DFT results

## ZrAuGaAl [Pmmm]
r2SCAN meta-GGA results
mean Bader basin volume (Zr): 14.5 Å³
mean Bader basin volume (Au): 24.7 Å³
mean Bader basin volume (Ga): 17.5 Å³
mean Bader basin volume (Al): 13.0 Å³

## AuCu3-type In3U
r2SCAN meta-GGA results
mean Bader basin volume (U): 24.0 Å³
mean Bader basin volume (In): 25.1 Å³

## monoclinic C5H13NO [P21/c]
r2SCAN+rVV10 results
mean Bader basin volume (C): 8.2 Å³
mean Bader basin volume (H): 5.6 Å³
mean Bader basin volume (O): 19.0 Å³
mean Bader basin volume (N): 15.1 Å³

## FeCoAlB2 [Amm2]
r2SCAN meta-GGA results
mean Bader basin volume (Fe): 11.4 Å³
mean Bader basin volume (Co): 11.7 Å³
mean Bader basin volume (Al): 5.8 Å³
mean Bader basin volume (B): 7.9 Å³

## Ti6Bi2N [P-3m1]
r2SCAN meta-GGA results
mean Bader basin volume (Ti): 13.1 Å³
mean Bader basin volume (Bi): 30.3 Å³
mean Bader basin volume (N): 11.5 Å³

## triclinic C6H15BaO13P3 [P-1]
r2SCAN+rVV10 results
mean Bader basin volume (Ba): 24.5 Å³
mean Bader basin volume (H): 2.6 Å³
mean Bader basin volume (C): 10.9 Å³
mean Bader basin volume (P): 3.5 Å³
mean Bader basin volume (O): 18.2 Å³

## SrMn3Br8 [R-3m]
r2SCAN+U+rVV10 results
mean Bader basin volume (Sr): 18.3 Å³
mean Bader basin volume (Mn): 12.7 Å³
mean Bader basin volume (Br): 36.6 Å³

## tetragonal Ni12GeSb3 [P4/mmm]
r2SCAN meta-GGA results
mean Bader basin volume (Ni): 11.2 Å³
mean Bader basin volume (Ge): 12.8 Å³
mean Bader basin volume (Sb): 16.1 Å³

## triclinic C17H13AgClN3O4S [P-1]
r2SCAN+rVV10 results
mean Bader basin volume (Ag): 21.1 Å³
mean Bader basin volume (C): 9.9 Å³
mean Bader basin volume (O): 17.1 Å³
mean Bader basin volume (N): 14.2 Å³
mean Bader basin volume (H): 5.1 Å³
mean Bader basin volume (S): 5.5 Å³

## orthorhombic PtIrSr [Imma]
r2SCAN meta-GGA results
mean Bader basin volume (Sr): 16.1 Å³
mean Bader basin volume (Ir): 21.0 Å³
mean Bader basin volume (Pt): 21.0 Å³

## Rh4Zn2GaSi [P4/mmm]
r2SCAN meta-GGA results
mean Bader basin volume (Rh): 15.8 Å³
mean Bader basin volume (Zn): 9.8 Å³
mean Bader basin volume (Ga): 10.9 Å³
mean Bader basin volume (Si): 10.6 Å³

## triclinic Cu5Pt4Rh [P-1]
r2SCAN meta-GGA results
mean Bader basin volume (Rh): 14.1 Å³
mean Bader basin volume (Pt): 16.8 Å³
mean Bader basin volume (Cu): 10.5 Å³

## hexagonal Zn4AgSc [P6/mmm]
r2SCAN meta-GGA results
mean Bader basin volume (Sc): 11.5 Å³
mean Bader basin volume (Ag): 19.4 Å³
mean Bader basin volume (Zn): 16.4 Å³

## triclinic C16H14CuI2N2O5 [P-1]
r2SCAN+rVV10 results
mean Bader basin volume (N): 12.7 Å³
mean Bader basin volume (H): 5.5 Å³
mean Bader basin volume (Cu): 10.4 Å³
mean Bader basin volume (C): 9.3 Å³
mean Bader basin volume (O): 16.7 Å³
mean Bader basin volume (I): 46.1 Å³

## K3NaHg2F9 [P-3m1]
r2SCAN meta-GGA results
mean Bader basin volume (K): 21.5 Å³
mean Bader basin volume (Na): 7.2 Å³
mean Bader basin volume (Hg): 16.1 Å³
mean Bader basin volume (F): 16.6 Å³

## rhombohedral RuRbF6 [R-3m]
r2SCAN meta-GGA results
mean Bader basin volume (Rb): 25.1 Å³
mean Bader basin volume (Ru): 9.3 Å³
mean Bader basin volume (F): 15.9 Å³